Calculated properties

We ran DFT-HSE06 on NaFe2SbO12S2 (P-1, #2) and found that its computed least direct gap is 3.79 eV and its computed band gap with spin-orbit coupling is 3.79 eV.
We ran r²SCAN+U on betaII-CoLi2SiO4 and found that its largest atomic moment is 2.51 μB, its magnetisation is 0.00 T and its lead of parallel spins over the best other order is -5 meV per magnetic atom.
When Y2Te2Se (R-3m, #166) is calculated with DFT-HSE06, the computed least direct gap is 2.18 eV and the computed band gap with spin-orbit coupling is 1.30 eV.
We ran DFT-r2SCAN on the (131) surface plane of Sc3SrO5 (Cmcm, #63) and found that its surface energy is 1.0 J/m².
We ran the study of a defect (r²SCAN, against HSE06's band edges) on Li on Zn's site in AgZn2InS4 (Pmn21) and found that its defect's formation energy in mid-gap, under the growth that favours it is 0.14 eV.
When AgKCsSeBr (Cmc21, #36) is calculated with DFT-r2SCAN, the electronic permittivity by r2SCAN is 4.48.
When NaReN2 (P21/m) is calculated with DFT-HSE06, the computed band gap is 0.0 eV.
When ZrAlF7 (Cmme, #67) is calculated with DFT-r2SCAN, the formation energy is -3.9 eV per atom.